Simulation summary

compound	symmetry	functional	calculated Eg [eV]
cubic RaBaZr2O6	Fm-3m	r2SCAN	3.73